At the HSE06 hybrid DFT level, BaZn(CO3)F2 [P6_3/m, hexagonal] shows a calculated energy band gap of 7.15 eV.

At the r²SCANh level, Sr7Mg16MnP16 [Cm, monoclinic] shows a calculated energy band gap of 2.20 eV.